Computed values

1. gas-phase ion-pair formation e⁻ + InCl2(NMe2) → InCl(NMe2)⁺ (as loosely held pieces) + Cl⁻ + e⁻: ωB97M-V//ωB97X-D3(BJ) (remark: not checked against measurements) thermochemical threshold energy at 0 K 5.47 eV
2. reaction AlHCl2(g) + e⁻ → AlCl2⁻(g) + H(g): r2SCAN-D4//ωB97X-D3(BJ) (remark: not checked against measurements) thermochemical threshold energy at 0 K 1.30 eV
3. the gas-phase dissociative ionization e⁻ + HfBr → Hf + Br⁺ + 2 e⁻: r2SCAN-D4//ωB97X-D3(BJ) (remark: not checked against measurements; includes a large, rough spin-orbit shift; an atom's spin-orbit lowering may be too small) thermochemical threshold energy at 0 K 16.23 eV
4. gas-phase dissociative ionization e⁻ + ZnCpMe → ZnMe + Cp⁺ + 2 e⁻: ωB97M-V//ωB97X-D3(BJ) (remark: not checked against measurements) thermochemical threshold energy at 0 K 11.41 eV
5. gas-phase DEA pathway of Fe(CO)4(PH3) with Fe(CO)3(PH3)⁻ as the ionic fragment and CO as the neutral fragment: r2SCAN-D4//ωB97X-D3(BJ) (remark: not checked against measurements) thermochemical threshold energy at 0 K -0.07 eV
6. gas-phase dissociative electron attachment e⁻ + Ir(MeCp)(cod) → Ir(cod) + MeCp⁻, cod: 1,5-cyclooctadiene: ωB97M-V//ωB97X-D3(BJ) (remark: not checked against measurements) thermochemical threshold energy at 0 K 3.45 eV
7. gas-phase DEA reaction Mo(O)H2 + e⁻ → MoH2 + O⁻: B2GP-PLYP-D3(BJ)//ωB97X-D3(BJ) (remark: not checked against measurements) thermochemical threshold energy at 0 K 5.27 eV
8. electron-impact ion-pair formation of B⁺ and Br⁻ from gas-phase BBr: PBE0-D3(BJ)//ωB97X-D3(BJ) (remark: not checked against measurements) thermochemical threshold energy at 0 K 9.79 eV
9. W(CO)2⁻ + N2⁺ ion-pair channel of gas-phase W(CO)2(N2) under electron impact: ωB97M-V//ωB97X-D3(BJ) (remark: not checked against measurements; unsure, as CCSD(T) disagrees; spin-contaminated) thermochemical threshold energy at 0 K 15.57 eV
10. the gas-phase dissociative electron attachment e⁻ + tBuNH2 → CH3C(CH2)(CH3)NH2 + H⁻, parent molecule: tert-butylamine: PBE0-D3(BJ)//ωB97X-D3(BJ) (remark: not checked against measurements) thermochemical threshold energy at 0 K 3.57 eV
11. gas-phase DEA reaction ReI4 + e⁻ → ReI3 + I⁻: PBE0-D3(BJ)//ωB97X-D3(BJ) (remark: not checked against measurements) thermochemical threshold energy at 0 K -0.72 eV
12. ionizing collision of an electron with a free SiHCl2Br molecule producing SiHClBr + Cl⁺ + 2e: B2GP-PLYP-D3(BJ)//ωB97X-D3(BJ) (remark: not checked against measurements) thermochemical threshold energy at 0 K 17.48 eV
13. the gas-phase dissociative electron attachment e⁻ + ReCl4 → ReCl3⁻ + Cl: CCSD(T)//ωB97X-D3(BJ) (remark: not checked against measurements; a ground state's spin is unsure) thermochemical threshold energy at 0 K 0.59 eV
14. gas-phase dissociative electron attachment e⁻ + SiMe(OMe) → Si(OMe) + CH3⁻: CCSD(T)//ωB97X-D3(BJ) (remark: not checked against measurements) thermochemical threshold energy at 0 K 3.09 eV
15. electron-impact ion-pair formation of Ag⁺ and H⁻ from gas-phase AgH: PBE0-D3(BJ)//ωB97X-D3(BJ) (remark: not checked against measurements) thermochemical threshold energy at 0 K 9.21 eV
16. gas-phase dissociative ionization e⁻ + MoCp2H2 → MoCp2H + H⁺ + 2 e⁻: B2GP-PLYP-D3(BJ)//ωB97X-D3(BJ) (remark: not checked against measurements) thermochemical threshold energy at 0 K 16.46 eV
17. gas-phase dissociative electron attachment e⁻ + BMe2(NHMe) → BMe2⁻ + NHMe: CCSD(T)//ωB97X-D3(BJ) (remark: not checked against measurements) thermochemical threshold energy at 0 K 5.44 eV
18. gas-phase dissociative ionization e⁻ + WCp(CO)2 → W(CO)2 + Cp⁺ + 2 e⁻: ωB97M-V//ωB97X-D3(BJ) (remark: not checked against measurements; a ground state's spin is unsure) thermochemical threshold energy at 0 K 13.37 eV
19. the gas-phase dissociative ionization e⁻ + MoOBr4 → MoBr4 + O⁺ + 2 e⁻: CCSD(T)//ωB97X-D3(BJ) (remark: not checked against measurements; some of this molecule's thresholds have a large triples correction) thermochemical threshold energy at 0 K 18.23 eV
20. gas-phase dissociative ionization e⁻ + EtSH → CH3CHSH + H⁺ + 2 e⁻, parent molecule: ethanethiol: B2GP-PLYP-D3(BJ)//ωB97X-D3(BJ) (remark: not checked against measurements) thermochemical threshold energy at 0 K 17.45 eV
21. electron-induced fragmentation of gas-phase IrBr into Br⁺, a neutral iridium atom and 2 outgoing electrons: r2SCAN-D4//ωB97X-D3(BJ) (remark: not checked against measurements; includes a large, rough spin-orbit shift) thermochemical threshold energy at 0 K 15.05 eV
22. the gas-phase dissociative electron attachment e⁻ + Hf(OMe)4 → Hf(OMe)3⁻ + OCH3: PBE0-D3(BJ)//ωB97X-D3(BJ) (remark: not checked against measurements) thermochemical threshold energy at 0 K 4.59 eV
23. gas-phase DEA reaction AlCl3(CO) + e⁻ → AlCl2(CO) + Cl⁻: PBE0-D3(BJ)//ωB97X-D3(BJ) (remark: not checked against measurements) thermochemical threshold energy at 0 K 1.31 eV
24. gas-phase dissociative ionization e⁻ + GeH2(OMe) → GeH2 + OCH3⁺ (rearranged) + 2 e⁻: B2GP-PLYP-D3(BJ)//ωB97X-D3(BJ) (remark: not checked against measurements) thermochemical threshold energy at 0 K 9.88 eV